Simulation summary

## Hf6In2N [P-3m1], (0001) slab, 15.3 Å film
HSE results
E_vac − E_F: 4.3 eV